DFT results

When 1T-SnS2 ([1-100], [11-20] shear strain component = +1.2%) is calculated with TASK, the conduction-band effective mass is 0.50 m₀.
When monoclinic Na2GeBr3Cl2I (Cm) is calculated with DFT-PBEsol, the conduction-band effective mass is 0.47 m₀.
When CuV2O6 (P-1) (+1% uniaxial strain along [001]) is calculated with HISS, the conduction-band effective mass is 2.35 m₀.
When trigonal W3Se2Te4 (P3m1) (-0.8% axial strain in the [1-100] direction) is calculated with DFT (LDA), the conduction-band effective mass is 0.45 m₀.
When trigonal SrSbAsO6 (P312) is calculated with DFT-r2SCAN, the conduction-band effective mass is 0.43 m₀.
When orthorhombic ZnS (Cmcm) is calculated with mBJ, the conduction-band effective mass is 0.60 m₀. In experiments on ZnS (hexagonal (C6v)), the electron mass is 0.28 m_e (single crystal).
We ran OFR2 on monoclinic Ge2SnO4 (C2/m) and found that its conduction-band effective mass is 0.46 m₀.
We ran DFT-PBEsol on coesite (SiO2) ((010) plane strained biaxially by +1.6%) and found that its conduction-band effective mass is 0.47 m₀. Measurements on SiO2 (amorphous) find an electron mass of 0.5 m_e (film, tunnelling effective mass, thermally grown thin oxide, Fowler-Nordheim tunnelling).
When rhombohedral ZnScInO4 (R3m) is calculated with optB86b-vdW, the conduction-band effective mass is 0.26 m₀.
When hexagonal Al2BaO4 (P6322) (under biaxial strain of +2.4% in the (0001) plane, other dimensions fixed) is calculated with DFT-r2SCAN, the conduction-band effective mass is 0.45 m₀.
When trigonal Al2Sr2Te5 (P-3m1) (using the Ca2Al2Te5 cell parameters) is calculated with optB88-vdW, the conduction-band effective mass is 0.15 m₀.
When tetragonal WO3 (P-421m) (uniaxial ε_[001] = -2.4%, ε⊥ = 0) is calculated with DFT-HSE06 (remark: doubtful), the conduction-band effective mass is 0.39 m₀. Experimentally, unstrained WO3 (P21/c) has an electron mass of 0.9 m_e (298 K, approximate value).
We ran r²SCAN+D3(BJ) on trigonal TiSn2S4Se2 (P3m1) (remark: doubtful) and found that its conduction-band effective mass is 0.52 m₀.
We ran DFT-r2SCAN on tetragonal AlSc4AgSe8 (P-42m) (-2.4% axial strain in the [100] direction) and found that its conduction-band effective mass is 2.95 m₀.
We ran DFT-PBEsol on triclinic InCdLiTe2Se (P1) (P1 chemical order, 56% hetero-pairs) and found that its conduction-band effective mass is 0.12 m₀.
We ran DFT-PBEsol on monoclinic In2BAl5N8 (Cm) and found that its conduction-band effective mass is 0.26 m₀.
When monoclinic Ca3BaGe4O12 (Pm) is calculated with DFT-PBEsol, the conduction-band effective mass is 0.47 m₀.
When monoclinic HfBaSb2O8 (C2/m) ((001) plane strained biaxially by -0.75%) is calculated with DFT-HSE06, the conduction-band effective mass is 0.48 m₀.
When monoclinic Pb3S2Te (C2/m) (ordered C2/m structure) is calculated with optPBE-vdW (remark: doubtful), the conduction-band effective mass is 0.16 m₀.
When monoclinic Mg3Pb3Se2Te4 (Cm) is calculated with DFT-PBEsol, the conduction-band effective mass is 0.64 m₀.
When monoclinic CCl3F3Si (C2/m) is calculated with r²SCAN+rVV10+SOC, the conduction-band effective mass is 2.07 m₀.
We ran DFT (LDA) on monoclinic CaC2N2S2 (C2/c) (remark: doubtful) and found that its conduction-band effective mass is 1.35 m₀.
When palmierite-type Ba3Nb2O8 (R-3m) (+1% biaxial strain in the (0001) plane, other dimensions held) is calculated with revTPSS, the conduction-band effective mass is 0.43 m₀.
We ran DFT-r2SCAN on cubic NbKN2 (Fd-3m) and found that its conduction-band effective mass is 0.46 m₀.